Pd4Ge (space group P-1) by r²SCAN → adsorption energy of H by r2SCAN -0.54 eV, adsorption energy of H less that of CO by r2SCAN 1.16 eV